formula; space group; case; method; remark; work function Φ [eV]
Sn6S2SeTe3 (0 1 0); C2/m; 6.4 Å film; PBEsol; doubtful; 4.17
In2VO5 (0 0 1); Cmcm; 5.1 Å film; r2SCAN; -; 3.27
PtCoGe (11-20); P3m1; 8.1 Å film; LDA; -; 5.04
V4InC2As (11-20); P-6m2; 4.5 Å film; r2SCAN; -; 4.46
La3PdGa3Ge2 (10-10); P-62m; 12.5 Å film; r2SCAN; -; 2.50
La2Cu2Ga; P4/mbm; (101) surface, 5.2 Å film; N12; -; 2.32
Sr2MgZn (1 1 0); P4/mmm; 13.7 Å film; PBEsol; -; 2.78
Pd2In3; -; (100) slab, about 11 Å thick, with Tl for the outermost In; HSE06; -; 4.30
TiCoGe2 (1 0 0); P4/nmm; 3.7 Å film; LDA; -; 4.73
AuCu3; I4/mmm; (100) surface, 3.7 Å film; r2SCAN; doubtful; 4.86
CaMgYZn (1 1 0); F-43m; 10.4 Å film; LDA; -; 3.58
Hf3Zr2S8Te2; Cm; two-dimensional (2D) nanosheet, 2 layers; rVV10; -; 5.22
Sc2MnFeCGe2 (0 1 0); Cm; 5.5 Å film; PBEsol; -; 4.14
Sc2SbSe; Pnma; (001) surface, 20.2 Å film; HSE06; -; 2.47
Sc3Pt2; -; (10-10) slab, about 12 Å thick, with Ag for the outermost Pt; HSE06; -; 3.81
Ta2RuCoSi2 (11-20); R-3m; 7.8 Å film; LDA; -; 4.70